Hf3BN2 [Immm]
functional: HSE03
calculated VBM–CBM gap: 0.0 eV

Bi2O2S [Pnnm]
functional: BEEF-vdW
calculated VBM–CBM gap: 1.0 eV

CsCl-type SrO
functional: r²SCAN+SOC
calculated VBM–CBM gap: 3.3 eV
measured: SrO (NaCl type, Fm-3m): band gap 6.0 eV (approximate)

KRbAu2 [P4/mmm]
functional: OFR2
calculated VBM–CBM gap: 0.0 eV

Pt2Si2S3O3 [Cm]
functional: r²SCAN+rVV10
calculated VBM–CBM gap: 1.6 eV

ZrTiS4 [P2/m]
functional: r²SCAN+D3(BJ)
calculated VBM–CBM gap: 0.5 eV

rock-salt ScN
functional: HSEsol
calculated VBM–CBM gap: 0.8 eV
measured: band gap 0.9 eV

Na3ReO4 [I-42m]
functional: LDA
calculated VBM–CBM gap: 1.6 eV